Q: What does r²SCAN+rVV10 give for MoO₇Te₂ (space group Pmn2₁) (remark: without LO-TO splitting)?
A: The highest zone-center phonon is 920 cm⁻¹.

Task: estimate the r²SCAN result for Ba3O2(O2) (space group P4/nmm) (remark: without LO-TO splitting).
Answer: highest zone-center phonon 917 cm⁻¹

Q: What does r²SCAN give for HfLu₂MgO₆ (space group P2₁/c) (remark: without LO-TO splitting)?
A: The highest zone-center phonon is 704 cm⁻¹.

Task: estimate the r²SCAN result for pyrochlore Lu2Ge2O7 (space group Fd-3m) (remark: without LO-TO splitting).
Answer: highest zone-center phonon 774 cm⁻¹

Q: What does r²SCAN+U give for Ca₃MoO₆ (space group R3) (remark: without LO-TO splitting)?
A: The highest zone-center phonon is 776 cm⁻¹.

Q: What does r²SCAN give for LuN₃W (space group C2/c) (remark: without LO-TO splitting)?
A: The highest zone-center phonon is 986 cm⁻¹.

Q: What does r²SCAN give for Pb2BeSi2O7 (space group C2/c) (remark: without LO-TO splitting)?
A: The highest zone-center phonon is 990 cm⁻¹.

Task: estimate the r²SCAN result for AlBiO₃ (space group R3̄) (remark: without LO-TO splitting).
Answer: highest zone-center phonon 744 cm⁻¹